First-principles data

- IrAl₃ (P6₃/mmc, no. 194), Na3As-type structure, in tension along [10-10], other stresses relaxed: GGA-PBEsol Cauchy stress at 11.2% tensile strain 9.17 GPa, Cauchy stress at 11.9% tensile strain 9.24 GPa
- In₂O₃ (Ia3̄, no. 206), bixbyite-type structure, in tension along [110], other stresses relaxed: r²SCAN Cauchy stress at 1% tensile strain 1.70 GPa, Cauchy stress at 2.5% tensile strain 4.09 GPa, Cauchy stress at 5% tensile strain 7.75 GPa, Cauchy stress at 7.5% tensile strain 10.9 GPa, Cauchy stress at 10% tensile strain 13.6 GPa, Cauchy stress at 12.5% tensile strain 15.6 GPa
- BaF₂ (Fm3̄m, no. 225), fluorite-type structure, in tension along [111], other stresses relaxed: GGA-PBEsol Cauchy stress at 15% tensile strain 5.62 GPa, Cauchy stress at 17.5% tensile strain 5.43 GPa
- ZrN (Fm3̄m, no. 225), in tension along [210], other stresses relaxed: r²SCAN Cauchy stress at 15% tensile strain 32.1 GPa, Cauchy stress at 17.5% tensile strain 31.8 GPa, Cauchy stress at 20% tensile strain 30.7 GPa
- Ru (P63/mmc), ordered alloy with Sb on 1 of 16 Ru sites, neutral Ru15Sb cell of symmetry P-6m2, in tension along [0001], other stresses relaxed: RPBE Cauchy stress at 1% tensile strain 4.22 GPa, Cauchy stress at 2.5% tensile strain 10.1 GPa, Cauchy stress at 5% tensile strain 18.6 GPa, Cauchy stress at 7.5% tensile strain 25.1 GPa, Cauchy stress at 8.8% tensile strain 27.4 GPa, Cauchy stress at 10% tensile strain 29.2 GPa
- AlAs (F4̄3m, no. 216), in tension along [211], other stresses relaxed: GGA-PBEsol Cauchy stress at 1% tensile strain 1.06 GPa, Cauchy stress at 2.5% tensile strain 2.63 GPa, Cauchy stress at 5% tensile strain 5.17 GPa, Cauchy stress at 7.5% tensile strain 7.57 GPa, Cauchy stress at 10% tensile strain 9.77 GPa, Cauchy stress at 12.5% tensile strain 11.7 GPa
- HfO₂ (Pca2₁, no. 29), polar orthorhombic structure, axes b < c < a, in tension along [100], other stresses relaxed: GGA-PBEsol Cauchy stress at 1% tensile strain 3.20 GPa, Cauchy stress at 2.5% tensile strain 7.59 GPa, Cauchy stress at 3.8% tensile strain 10.7 GPa, Cauchy stress at 4.4% tensile strain 11.8 GPa, Cauchy stress at 5% tensile strain 12.8 GPa, Cauchy stress at 5.6% tensile strain 13.0 GPa
- VAl3 (I4/mmm), D022 structure, in tension along [001], other stresses relaxed: RPBE Cauchy stress at 1% tensile strain 2.33 GPa, Cauchy stress at 2.5% tensile strain 5.66 GPa, Cauchy stress at 5% tensile strain 10.7 GPa, Cauchy stress at 7.5% tensile strain 15.0 GPa, Cauchy stress at 10% tensile strain 18.6 GPa, Cauchy stress at 12.5% tensile strain 21.6 GPa
- W (Im3̄m, no. 229), ordered alloy formed by replacing 1 out of every 16 W atoms with Bi, neutral W15Bi cell of symmetry Pm-3m, in tension along [100], other stresses relaxed: GGA-PBEsol Cauchy stress at 1% tensile strain 3.02 GPa, Cauchy stress at 2.5% tensile strain 7.13 GPa, Cauchy stress at 5% tensile strain 12.9 GPa, Cauchy stress at 7.5% tensile strain 17.2 GPa, Cauchy stress at 10% tensile strain 20.0 GPa, Cauchy stress at 12.5% tensile strain 20.9 GPa
- WC (P6̄m2, no. 187), WC-type structure, in tension along [10-11], other stresses relaxed: RPBE Cauchy stress at 1% tensile strain 6.14 GPa, Cauchy stress at 2.5% tensile strain 14.8 GPa, Cauchy stress at 5% tensile strain 27.2 GPa, Cauchy stress at 7.5% tensile strain 36.6 GPa, Cauchy stress at 10% tensile strain 42.6 GPa, Cauchy stress at 12.5% tensile strain 43.8 GPa
- Ti₂AlC (P6₃/mmc, no. 194), MAX-phase structure, in tension along [2-1-10], other stresses relaxed: GGA-PBEsol Cauchy stress at 1% tensile strain 2.88 GPa, Cauchy stress at 2.5% tensile strain 6.91 GPa, Cauchy stress at 5% tensile strain 13.0 GPa, Cauchy stress at 7.5% tensile strain 18.2 GPa, Cauchy stress at 10% tensile strain 22.7 GPa, Cauchy stress at 12.5% tensile strain 26.4 GPa
- Mo (Im3̄m, no. 229), ordered alloy formed by replacing 1 out of every 16 Mo atoms with Os, neutral Mo15Os cell of symmetry Pm-3m, in tension along [100], other stresses relaxed: RPBE Cauchy stress at 11.9% tensile strain 24.1 GPa, Cauchy stress at 12.5% tensile strain 24.0 GPa, Cauchy stress at 13.1% tensile strain 23.6 GPa, Cauchy stress at 13.8% tensile strain 23.0 GPa, Cauchy stress at 15% tensile strain 20.8 GPa
- TaN (P6̄2m, no. 189), ε-phase structure, in tension along [10-10], other stresses relaxed: RPBE Cauchy stress at 1% tensile strain 4.08 GPa, Cauchy stress at 2.5% tensile strain 9.87 GPa, Cauchy stress at 5% tensile strain 18.7 GPa, Cauchy stress at 7.5% tensile strain 26.2 GPa, Cauchy stress at 10% tensile strain 32.7 GPa, Cauchy stress at 12.5% tensile strain 37.8 GPa
- LiF (Fm3̄m, no. 225), in tension along [111], other stresses relaxed: GGA-PBEsol (remark: past the first instability in r2SCAN) Cauchy stress at 47.5% tensile strain 36.1 GPa, Cauchy stress at 50% tensile strain 36.1 GPa, Cauchy stress at 52.5% tensile strain 36.0 GPa, Cauchy stress at 55% tensile strain 35.7 GPa, Cauchy stress at 57.5% tensile strain 35.4 GPa, Cauchy stress at 60% tensile strain 34.9 GPa
- Rh₂Si (Pnma, no. 62), Co2Si-type structure, axes b < a < c, in tension along [100], other stresses relaxed: RPBE Cauchy stress at 15% tensile strain 9.25 GPa, Cauchy stress at 17.5% tensile strain 10.6 GPa, Cauchy stress at 18.8% tensile strain 11.0 GPa, Cauchy stress at 20% tensile strain 11.1 GPa, Cauchy stress at 21.2% tensile strain 10.7 GPa, Cauchy stress at 22.5% tensile strain 10.2 GPa
- Cu (Fm-3m), ordered alloy with Pd on 1 of 16 Cu sites, neutral Cu15Pd cell of symmetry Im-3m, in tension along [110], other stresses relaxed: RPBE Cauchy stress at 10% tensile strain 3.93 GPa
- BeTe (F4̄3m, no. 216), in tension along [110], other stresses relaxed: GGA-PBEsol Cauchy stress at 30% tensile strain 12.1 GPa, Cauchy stress at 32.5% tensile strain 11.9 GPa, Cauchy stress at 35% tensile strain 11.7 GPa
- InP (F4̄3m, no. 216), ordered alloy formed by replacing 1 out of every 8 In atoms with Cd, neutral In7CdP8 cell of symmetry F-43m, in tension along [111], other stresses relaxed: r²SCAN Cauchy stress at 15% tensile strain 12.2 GPa, Cauchy stress at 17.5% tensile strain 12.6 GPa, Cauchy stress at 18.8% tensile strain 12.6 GPa, Cauchy stress at 20% tensile strain 8.65 GPa
- GaSb (F-43m), in uniaxial strain normal to (110), lateral lattice held: GGA-PBEsol Cauchy stress at 18% tensile strain 9.93 GPa, Cauchy stress at 21% tensile strain 10.4 GPa, Cauchy stress at 24% tensile strain 10.7 GPa, Cauchy stress at 27% tensile strain 10.8 GPa, Cauchy stress at 30% tensile strain 10.6 GPa, Cauchy stress at 33% tensile strain 10.2 GPa
- TiSi₂ (Fddd, no. 70), C54 structure, axes b < a < c, in uniaxial strain normal to (010), lateral lattice held: r²SCAN Cauchy stress at 1.2% tensile strain 3.90 GPa, Cauchy stress at 3% tensile strain 9.10 GPa, Cauchy stress at 6% tensile strain 16.2 GPa, Cauchy stress at 9% tensile strain 21.6 GPa, Cauchy stress at 12% tensile strain 25.7 GPa, Cauchy stress at 15% tensile strain 28.3 GPa
- IrSi (Pnma, no. 62), MnP-type structure, axes b < a < c, in tension along [010], other stresses relaxed: RPBE (remark: past the first instability in r2SCAN) Cauchy stress at 30% tensile strain 18.4 GPa
- MoSi₂ (P6₂22, no. 180), C40 structure, in tension along [10-10], other stresses relaxed: GGA-PBEsol (remark: treated as a metal, though r2SCAN gives it a small gap) Cauchy stress at 1% tensile strain 3.80 GPa, Cauchy stress at 2.5% tensile strain 8.77 GPa, Cauchy stress at 5% tensile strain 15.3 GPa, Cauchy stress at 7.5% tensile strain 20.1 GPa, Cauchy stress at 10% tensile strain 23.3 GPa, Cauchy stress at 12.5% tensile strain 25.0 GPa
- NbAl₃ (I4/mmm, no. 139), D022 structure, under a constant hydrostatic pressure of 4 GPa, in tension along [100], other stresses relaxed, stress and strain counted from the hydrostatic state: RPBE Cauchy stress at 13.8% tensile strain 22.2 GPa, Cauchy stress at 14.4% tensile strain 22.4 GPa
- Al₃Sc (Pm3̄m, no. 221), L12 structure, under a constant hydrostatic pressure of 4 GPa, in tension along [100], other stresses relaxed, stress and strain counted from the hydrostatic state: RPBE (remark: past the first instability in r2SCAN) Cauchy stress at 30% tensile strain 19.9 GPa, Cauchy stress at 32.5% tensile strain 19.8 GPa, Cauchy stress at 35% tensile strain 19.7 GPa, Cauchy stress at 37.5% tensile strain 19.7 GPa, Cauchy stress at 40% tensile strain 19.6 GPa, Cauchy stress at 42.5% tensile strain 19.6 GPa
- AlSb (F4̄3m, no. 216), in tension along [100], other stresses relaxed: GGA-PBEsol Cauchy stress at 30% tensile strain 14.2 GPa, Cauchy stress at 32.5% tensile strain 12.9 GPa
- Si (P6₃/mmc, no. 194), hexagonal-diamond structure, in tension along [2-1-10], other stresses relaxed: GGA-PBEsol Cauchy stress at 15% tensile strain 16.3 GPa, Cauchy stress at 17.5% tensile strain 17.4 GPa, Cauchy stress at 19.1% tensile strain 17.8 GPa, Cauchy stress at 20% tensile strain 17.7 GPa, Cauchy stress at 20.6% tensile strain 17.5 GPa, Cauchy stress at 20.9% tensile strain 17.2 GPa
- CoAl (Pm3̄m, no. 221), in uniaxial strain normal to (100), lateral lattice held: GGA-PBEsol (remark: past the first instability in r2SCAN) Cauchy stress at 66% tensile strain 39.1 GPa
- MgAl₂O₄ (Fd3̄m, no. 227), spinel structure, in tension along [100], other stresses relaxed: r²SCAN (remark: past the first instability in r2SCAN) Cauchy stress at 17.5% tensile strain 25.1 GPa, Cauchy stress at 20% tensile strain 25.9 GPa, Cauchy stress at 22.5% tensile strain 26.1 GPa, Cauchy stress at 25% tensile strain 25.8 GPa, Cauchy stress at 27.5% tensile strain 25.1 GPa
- Ti₂N (P4₂/mnm, no. 136), anti-rutile-type structure, in tension along [100], other stresses relaxed: RPBE Cauchy stress at 30% tensile strain 25.5 GPa, Cauchy stress at 32.5% tensile strain 25.5 GPa, Cauchy stress at 35% tensile strain 25.4 GPa, Cauchy stress at 37.5% tensile strain 25.1 GPa, Cauchy stress at 40% tensile strain 24.8 GPa
- MoP (P6̄m2, no. 187), WC-type structure, in tension along [0001], other stresses relaxed: r²SCAN Cauchy stress at 15% tensile strain 36.8 GPa
- ZnS (P6₃mc, no. 186), wurtzite structure, in tension along [2-1-10], other stresses relaxed: r²SCAN Cauchy stress at 15% tensile strain 9.96 GPa, Cauchy stress at 17.5% tensile strain 10.7 GPa, Cauchy stress at 20% tensile strain 11.2 GPa, Cauchy stress at 22.5% tensile strain 11.5 GPa, Cauchy stress at 25% tensile strain 11.7 GPa, Cauchy stress at 27.5% tensile strain 11.6 GPa
- ZrAl₃ (I4/mmm, no. 139), D023 structure, in tension along [110], other stresses relaxed: r²SCAN Cauchy stress at 15% tensile strain 18.0 GPa, Cauchy stress at 17.5% tensile strain 18.5 GPa, Cauchy stress at 20% tensile strain 18.1 GPa